First-principles data

Compound, Space group, Method, Remark, Result
Ce3Ni2Ge7, "Cmmm, orthorhombic", r2SCAN, -, maximum atomic magnetic moment μ_max 0.93 Bohr magnetons; saturation magnetization 0.00 T; magnitude of the spin polarization at the Fermi level 0.00 %; energy gain of the FM state over the most stable alternative spin configuration -26 meV per magnetic atom
Mg3NiO4, "Pm-3m, cubic", r2SCAN, -, maximum atomic magnetic moment μ_max 1.55 Bohr magnetons; saturation magnetization 0.00 T; energy gain of the FM state over the most stable alternative spin configuration -212 meV per magnetic atom
Sc2Mo, "P4/nmm, tetragonal", r2SCAN, the magnetic order is undecided, maximum atomic magnetic moment μ_max 0.41 Bohr magnetons; saturation magnetization 0.11 T; magnitude of the spin polarization at the Fermi level 22 %; energy gain of the FM state over the most stable alternative spin configuration 1 meV per magnetic atom
Cu16In7ZrO32, "C2, monoclinic", r2SCAN+U, the magnetic order is undecided, maximum atomic magnetic moment μ_max 0.62 Bohr magnetons; saturation magnetization 0.18 T; magnitude of the spin polarization at the Fermi level 100 %; energy gain of the FM state over the most stable alternative spin configuration 0.0 meV per magnetic atom
Y2Ni21B6, "Fm-3m, cubic", r2SCAN, -, maximum atomic magnetic moment μ_max 0.41 Bohr magnetons; saturation magnetization 0.04 T; magnitude of the spin polarization at the Fermi level 12 %; energy gain of the FM state over the most stable alternative spin configuration 4 meV per magnetic atom
vanadium monoarsenide (VAs), "P63/mmc, hexagonal", r2SCAN+rVV10, -, maximum atomic magnetic moment μ_max 1.53 Bohr magnetons; saturation magnetization 0.00 T; magnitude of the spin polarization at the Fermi level 0.00 %; energy gain of the FM state over the most stable alternative spin configuration -94 meV per magnetic atom
TlBa7(O2)8, "Fmm2, orthorhombic", PBE0, -, maximum atomic magnetic moment μ_max 0.30 Bohr magnetons; saturation magnetization 0.03 T
Fe2Ni5Ga, "Cmmm, orthorhombic", r2SCAN, -, maximum atomic magnetic moment μ_max 3.11 Bohr magnetons; saturation magnetization 1.21 T; magnitude of the spin polarization at the Fermi level 52 %; energy gain of the FM state over the most stable alternative spin configuration 46 meV per magnetic atom